First-principles data

Calculations on an O atom (bonded to 1 In and 3 Zn; 2.92 Å from the defect) at an O vacancy holding one H (charge -1; as H on metal; the missing O was bonded to 3 In; nearest metals In at 1.9 Å, In at 1.9 Å, In at 2.0 Å, Zn at 2.9 Å and Ga at 3.5 Å) in InGaZnO4 (amorphous, quench rate = 3 K/ps) with r2SCAN (remark: such values missed their lab check; a learned potential made the glass; metals trap two of the electrons, and in HSE06 such forms are almost never as stable as charge +1; includes a lasting rearrangement of the glass) yield a ¹⁷O quadrupole coupling C_Q (eQV_zz/h) of -2.31 MHz and an electric-field-gradient (EFG) asymmetry η of 0.78.